First-principles data

formula, symmetry, system, method, remark, net spin moment [μB/atom]
VS2, -, sheet, DFT-PBEsol, doubtful, 0.04
tetragonal TiZnNd₂O₆, P4/mmm, at 5 GPa, DFT-PBEsol, -, 0.63